When a surface Co atom (bonded to 9 Co, and to O of the adsorbate; 0.2 Å above the adsorbate-free surface's top heavy atom; one of 6 alike) beside reacted MeSO3H (split into CH3O2S (on Co) and OH (on Co)) on clean Co(0001) surface (adsorbed at a surface density of 1.19 × 10¹⁴ per cm²) is calculated with PBEsol ΔSCF on r2SCAN+rVV10 geometries (remark: its lab check passed, but had no case like this; its calibration, in a metal, may not carry over; other products may be lower; about the mean of a spin-split line), the binding energy Eb of the cobalt 2p3/2 level with respect to the Fermi energy after calibration to one experimental line is 778.16 eV. We ran r2SCAN ΔSCF on r2SCAN+rVV10 geometries on a surface Co atom (bonded to 7 Si, and to C of the adsorbate; 0.4 Å below the adsorbate-free surface's top heavy atom) beside reacted acetic acid (split into C2H3O (on Co and Si) and OH (on Si)) on bare CoSi2(111), ending in a Si-Co-Si trilayer (coverage 0.91 per nm²) (remark: its lab check passed, but had no case like this; its calibration, in a metal, may not carry over; other products may be lower) and found that its binding energy Eb of the cobalt 2p3/2 level with respect to the Fermi energy after calibration to one experimental line is 778.94 eV. When a Co atom (in C10H10Co2O4; bonded to 5 C and Co) of reacted dicobalt hexacarbonyl tert-butylacetylene (split into C10H10Co2O4 (on Ir), CO (on Ir and O) and CO2 (with O from the slab, with no bond to the surface)) on p(2×2)-O/Ir(111) (0.25 ML, fcc hollow) (adsorbed at a surface density of 0.98 × 10¹⁴ per cm²) is calculated with r2SCAN ΔSCF on r2SCAN+rVV10 geometries (remark: its lab check passed, but had no case like this; its calibration, in a metal, may not carry over; other products may be lower; less sure for a transition metal in a compound), the binding energy Eb of the cobalt 2p3/2 level with respect to the Fermi energy after calibration to one experimental line is 778.96 eV. We ran RPBE ΔSCF on r2SCAN+rVV10 geometries on a Co atom (bonded to 7 C) of gaseous dicarbonyl(cyclopentadienyl)cobalt (CoCp(CO)2) (isolated molecule) (remark: its calibration, in a metal, may not carry over; less sure for a transition metal in a compound) and found that its Co 2p3/2 binding energy (referenced to the vacuum level, calibrated to one measured line) is 786.33 eV.